| Formula | System | Theory | Remark | Bader atomic charge Q of the attacked arsenic centre [e] | Bader charge on the leaving As atom [e] | net Bader charge on the reacting molecule's F [e] | q_Bader(transferred H) [e] |
|---|---|---|---|---|---|---|---|
| non-crystalline As2Se3 | reaction As-As + HF → As-F + H-As of one molecule with one As-As bond, at one 2.57 Å bond picked for a low transition state, with the attacked As bonded to 2 Se and 1 As, and the leaving As to 2 Se and 1 As at angles of 93° and 104° to the bond, at the transition state | r2SCAN+rVV10 | a learned potential made the glass; other bonds change too; the highest of 2 saddles | 0.54 | 0.09 | -0.82 | 0.67 |